Calculated properties

hydroxylated monoclinic HfO2(-111), with 2.3 terminal OH and 2.3 bridging OH per nm², Cl atom (in Cl2OV; bonded to V) of the adsorbed product of the step O-H* + VOCl3 → O-VOCl2* + HCl, coverage 0.76 per nm²; r2SCAN ΔSCF on r2SCAN+rVV10 geometries (remark: not checked against measurements; the product may have lower forms); chemical shift ΔEb of the chlorine 2p3/2 binding energy relative to chlorine bonded to vanadium in VOCl3 vapour: -2.74 eV; initial-state term of ΔEB(Cl 2p3/2) relative to Cl attached to V in VOCl3 gas: -1.47 eV; screening contribution to the Cl 2p3/2 binding energy shift with respect to Cl bound to V in gaseous VOCl3: -1.27 eV
β-Ga2O3 [C2/m], Re on Ga's site, charge +2, spin 1, on the Ga site with 6 O at a mean 2.00 Å, about C1 symmetry, nucleus: Re with 6 O at 1.88 to 2.05 Å, part of the defect and with the most spin; DD-PBE0 on HSE06 geometries (remark: transition-metal guests' couplings missed their lab check; the orbital term is left out, and may be large); anisotropic ¹⁸⁷Re hyperfine constant b (A∥ = a + 2b): 121 MHz
amorphous In-Ga-Zn-O (In:Ga:Zn = 1:4:1), O atom (bonded to 1 In and 2 Ga; 3.66 Å from the defect) at interstitial H (charge -1; as H on metal; nearest metals Ga at 1.6 Å, Ga at 1.8 Å, Zn at 2.8 Å, Ga at 3.1 Å and In at 3.2 Å); HSE06 on r2SCAN geometries (remark: such values missed their lab check; a learned potential made the glass; usually not the lowest form at this charge); ¹⁷O C_Q: 5.68 MHz
CH3CHCH adsorbed on Si/Ti-terminated Ti5Si3(0001); rev-vdW-DF2 (remark: the program warned about an electronic state; some starts fell apart, so it may be short-lived); shortest C-Ti distance (adsorbate C, surface Ti): 2.07 Å; shortest C-Si distance (adsorbate C, surface Si): 2.35 Å; shortest H-Ti distance (adsorbate H, surface Ti): 1.99 Å; d_max(C-H) within the adsorbate: 1.16 Å; longest intra-adsorbate C-C bond length: 1.52 Å
the reaction Al(CH3)2Cl* → Al(CH3)2* + Cl* on Al-terminated RuAl(100) precovered with 2.5 acac per nm², 1.61 nm² cell, acac: acetylacetonate; rev-vdW-DF2 (remark: the saddle has no imaginary mode on a rigid slab); r(Al···Cl) of the scissile bond in the transition structure: 2.42 Å; q_ads(TS), net Bader charge: -0.28 e; ZPE correction to the forward barrier: 0.01 eV
trigonal Cu2Al3 [P-3m1, No. 164], O at a vacancy of Cu near Cu on Al's site, substituting one 2d Al atom; LAK + defect scattering theory (remark: not checked against measurements); Δρ0,avg/c in the dilute limit: 32.8 μΩ cm per at.%
CH3OH* → CH3O* + H* on Rh(111) already carrying 11.9 × 10¹⁴ O adatoms/cm², periodic surface cell of 1.01 square nanometres; r2SCAN+rVV10//rev-vdW-DF2 (remark: not checked against measurements; the slab's lower magnetic state isn't used); reaction energy for separately adsorbed reactants and products: 1.12 eV
amorphous ZrO2 on amorphous SiO2, Zr atom (bonded to 5 O at 1.93 to 2.17 Å; 2.0 Å from the defect's centre; 1.4 Å into the amorphous ZrO2 from the interface) at an O vacancy (charge +2; 0.3 Å into the amorphous ZrO2 from the interface) in a stack; r2SCAN ΔSCF on HSE06 geometries (remark: atoms' shifts narrowly missed their lab check; one small model of the interface; includes a wider rearrangement of the stack; atoms move off their sites); Zr 3d core-level shift relative to the same atom in the defect-free structure: 0.97 eV
antipolar orthorhombic Pbca Hf0.5Zr0.5O2 with a beryllium cation fraction of 3.12% and a compensating oxygen-vacancy concentration of 1.56% of O sites, on a (001) polar-phase template at 0% epitaxial strain, in its own energetically favored orientation, one Zr16Hf15BeO63 quasirandom configuration; r2SCAN (remark: not checked against measurements); ΔE relative to the polar Pca2_1 film: -1.1 meV per formula unit
bare amorphous Al2O3, surface O atom (bonded to 2 Al, and to B of the adsorbate; 0.2 Å above the adsorbate-free surface's top heavy atom; one of 2 alike) beside reacted BCl3 (split into BCl2 (on Al and O) and Cl (on Al)), coverage 0.90 per nm²; HSE06 ΔSCF on r2SCAN+rVV10 geometries (remark: its lab check passed, but had no case like this; one small patch, and a learned potential made the glass; other products may be lower); O 1s core-level binding energy (CLBE, from the surface's pre-adsorption vacuum level, aligned to one measured peak): 538.09 eV; O 1s BE shift from the substrate signal: 1.27 eV
Si(111) surface with each topmost Si atom capped by one OH, Hf atom (bonded to 4 Cl, and to 2 O of the surface) of intact adsorbed HfCl4, coverage = 0.87/nm2; PBEsol ΔSCF on r2SCAN+rVV10 geometries (remark: not checked against measurements; an idealized termination; less sure, as electrons probably drifted into a level that the hole pulls down; less sure for a transition metal in a compound); Hf 4f7/2 CLS relative to Hf coordinated to 4 Cl in an isolated HfCl4 molecule: -2.43 eV
gas-phase reaction of WBr5 with HN(CH3)2 to form W(N(CH3)2)Br4 by proton transfer and HBr elimination; PBE0-D3(BJ)//ωB97X-D3(BJ) (remark: the same calculation in ωB97M-V missed its lab check on transition metals' reaction enthalpies; strong spin-orbit coupling is left out); enthalpy change from reactants to products at 298 K: -28.5 kJ mol⁻¹